DFT results

Formula, Symmetry, Case, Method, Remark, Result, experiment
WReCo4B2, "Amm2, No. 38", -, r2SCAN, -, net magnetic moment μ 0.0 Bohr magnetons per atom, -
WMo2N6, P3m1, -, r2SCAN, -, B_0 359 GPa, -
NiSi(BO3)2, "R-3, No. 148", -, HSE06, -, E (HSE06) 308 GPa; shear modulus of elasticity 123.7 GPa; HSE06 bulk modulus 203 GPa, -
Zr4V3CrAs4, "Pm, No. 6", -, r2SCAN, -, largest atom-resolved magnetic moment 2.79 μ_B; magnetization 0.05 T; absolute spin polarisation at the Fermi level 28 %, -
Mn4SiO10, "P42/mnm, No. 136", -, r2SCAN+U, -, mass per unit volume 5.05 g/cm^3; decomposition energy ΔE_d (compound minus competing phases) 33 meV/atom, -
Li2Sc3AsS4, "R-3m, No. 166", -, r2SCAN, -, formation enthalpy -1.9 eV atom⁻¹, -
In2TeSe4, I4/m, -, r2SCAN+rVV10, -, mass per unit volume 5.61 g/cm^3; cohesive energy of the solid 3.15 eV atom⁻¹, -
ZnCr2ZrSe6, "I41/amd, No. 141", -, r2SCAN+rVV10, -, mass per unit volume 5.45 g/cm^3; decomposition energy ΔE_d (compound minus competing phases) 48 meV/atom; cohesive energy of the solid 4.16 eV atom⁻¹, -
GaTiN, P3m1, -, r2SCAN, -, formation enthalpy -1.1 eV atom⁻¹, -
TeO2, "P21/c, No. 14", -, r2SCAN+D4, -, mass per unit volume 6.68 g/cm^3; decomposition energy ΔE_d (compound minus competing phases) 367 meV/atom; density of states at the Fermi level 0.20 per eV per atom, "TeO2 (paratellurite, P41212): density = 5.99 g/cm³ (298 K)"
Cu2RuO5, "P2/m, No. 10", -, r2SCAN, -, mass per unit volume 6.26 g/cm^3; decomposition energy ΔE_d (compound minus competing phases) 37 meV/atom; cohesive energy of the solid 4.36 eV atom⁻¹; density of states at the Fermi level 0.23 per eV per atom, -
Li3WO4(OH), "Cc, No. 9", -, r2SCAN, -, volume 9 Å³/atom, -
Nd2Pd3Sb4, Pnma, -, r2SCAN+rVV10, 4f moments left out, net magnetic moment μ 0.0 Bohr magnetons per atom, -
SrY2SnTe2, "P-3m1, No. 164", -, r2SCAN, -, B_0 48 GPa, -
CaZr3P4, "R-3m, No. 166", -, the RPA on formation and cohesion (on r2SCAN's orbitals), -, cohesive energy in the random-phase approximation 5.52 eV atom⁻¹, -
CaCd7Al4As4S8, "Cm, No. 8", -, r2SCAN+rVV10, -, formation enthalpy -0.9 eV atom⁻¹, -
Mn4Zn3Ga, "Im-3m, No. 229", -, r2SCAN, -, formation enthalpy -0.1 eV atom⁻¹, -
Si(CN2)2, "Pn-3m, No. 224", (111) facet, r2SCAN+rVV10, perhaps lowered by a distortion, surface energy per unit area 0.9 J m-2, -
GaTiO3, P21/c, -, r2SCAN+U, -, volume 12 Å³/atom, -
La2V2Ge3, "Pm, No. 6", -, r2SCAN, -, volume 22 Å³/atom, -
YWSbO7, "P21/c, No. 14", -, r2SCAN+rVV10, -, mass per unit volume 6.72 g/cm^3; cohesive energy of the solid 6.09 eV atom⁻¹, -
La5As4H, "I4/m, No. 87", -, r2SCAN, -, B_0 61 GPa, -
Mn3Te2Cl4, "Pnnm, No. 58", -, HSE06, -, calculated band-gap energy 1.7 eV, -
Bi2FeMoO7, P41, -, r2SCAN+rVV10, -, formation enthalpy -1.7 eV atom⁻¹, -